Computed values

According to DFT (r2SCAN), SmRh4B4 (P42/nmc) has a real relative permittivity (n² − k²) at 633 nm of 0.25. According to DFT (r2SCAN), B4 Ta1 U1 (P6/mmm, no. 191) has a real relative permittivity (n² − k²) at 633 nm of 0.38. According to DFT (r2SCAN), Co4Ga3Al (P4/mmm) has a real relative permittivity (n² − k²) at 633 nm of 1.7. According to DFT (r2SCAN), DyPdIn (P-62m) has a real relative permittivity (n² − k²) at 633 nm of 0.71.